Compound & Space group & Method & Modulus of rigidity [GPa] & Modulus of elasticity [GPa] & Lateral contraction ratio ν & ρ_calc [g cm⁻³] & Bulk modulus −V(∂P/∂V) [GPa] & Elastic anisotropy index Aᵁ \\
\hline
Sr3Pd2Bi3 & Cmcm & r²SCAN+rVV10 & 28.2 & 71.7 & 0.27 & 8.03 & 52.3 & 0.05 \\